First-principles data

| Compound | Symmetry | Case | Method | Remark | Result |
|---|---|---|---|---|---|
| Ba4NiRhZn2 | P-6m2 | (0001) surface, ending in Ba over RhZn | r2SCAN+rVV10 | - | work function φ 2.6 eV |
| RuSi2 (1 1 0) | #64 | Si termination above Si and Si, from the bulk band edges | r2SCAN meta-GGA | - | conduction band minimum below the vacuum level 3.9 eV |
| AgRh(SO4)2 (1 1 0) | #12 | a half-occupied layer of O termination above S, a half-occupied layer of O and 2 O | r2SCAN meta-GGA | - | displacement of surface oxygen atoms away from the middle of the slab -0.17 angstrom |
| Cs3LiTi7O16 | #1 | vanadium substituting for Li | r2SCAN with HSE06 band edges | further charges may be stable | full width at half maximum of the emission band at room temperature for electron capture at charge +4 0.65 eV |
| chalcopyrite beryllium silicon nitride (1 1 0) | #122 | BeSiN2 termination above BeSiN2, from the bulk band edges | r2SCAN meta-GGA | - | valence band maximum below the vacuum level 7.1 eV |
| CoGa4 (01-12) | #166 | 2 Ga termination above Co | r2SCAN meta-GGA | - | work function φ 4.2 eV |
| Mg | Im-3m | (100) surface, ending in Mg over Mg | r2SCAN meta-GGA | - | displacement of surface magnesium atoms away from the middle of the slab -0.01 angstrom |
| ScZrNi4Al2 | P-6m2 | (10-11) surface, ending in half a plane of Al over Sc | r2SCAN meta-GGA | - | work function φ 3.5 eV |
| BaGe2 | Pnma | Ge vacancy, site 4c at 0.42 0.25 0.59 | r2SCAN with HSE06 band edges | - | number of unpaired spins in charge state +2 0.00; number of unpaired spins in charge state +1 1; number of unpaired spins in charge state 0 2 |
| Ga0.938Cu0.062N | #186 | randomly substituted solid solution | r2SCAN meta-GGA | - | mean magnitude of ms(Cu) inside atomic spheres 0.75 μ_B; mean magnitude of ms(N) inside atomic spheres 0.06 μ_B |
| AgCd2InS4 | I-42m | N on S's site, in the growth that favours it most | r2SCAN+rVV10 with HSE06 band edges | - | formation energy E_f of the defect with charge +3 for a Fermi level at the top of the valence band 5.09 eV; formation energy E_f of the defect with charge +2 for a Fermi level at the top of the valence band 4.67 eV; formation energy E_f of the defect with charge +1 for a Fermi level at the top of the valence band 4.95 eV; formation energy E_f of the defect with charge 0 for a Fermi level at the top of the valence band 4.16 eV; formation energy E_f of the defect with charge -1 for a Fermi level at the top of the valence band 4.84 eV |
| platinum(II) sulfide | #84 | F substituting for S, in the growth limit that most favours this defect | r2SCAN with HSE06 band edges | - | formation energy E_f of the defect with charge +1 for a Fermi level at the top of the valence band 0.45 eV; formation energy E_f of the defect with charge 0 for a Fermi level at the top of the valence band 1.66 eV |
| tetragonal tin monoxide | - | Ar interstitial migration, charge state 0 | r2SCAN meta-GGA | The lowest form's or the saddle's largest moves, in the smaller cell and then in HSE06, add up to over 0.8 Å, so HSE06's value is less sure | E_mig within the (0 0 1) plane 0.13 eV; three-dimensional diffusion barrier (upper limit) 1.53 eV |
| monoclinic ZrO2 | P21/c | La on Zr's site next to interstitial F | r2SCAN meta-GGA | - | metastable (−1/−2) level relative to the valence band maximum 0.86 eV |
| Ba2Ge | #62 | Na substituting for Ba, growth environment most conducive to this defect, lattice site 4c (0.15, 0.25, 0.58) | r2SCAN with HSE06 band edges | - | formation energy E_f of the defect with charge 0 for a Fermi level at the top of the valence band 0.41 eV; formation energy E_f of the defect with charge -1 for a Fermi level at the top of the valence band 0.42 eV |
| anatase titanium dioxide | - | complex formed by the H interstitial and a vacancy on the Ti sublattice | HSE06 hybrid DFT | - | metastable (−1/−2) level relative to the valence band maximum 2.15 eV; metastable (−1/−2) level's depth below the conduction band minimum 1.50 eV; metastable (−2/−3) level relative to the valence band maximum 1.06 eV; metastable (−2/−3) level's depth below the conduction band minimum 2.58 eV |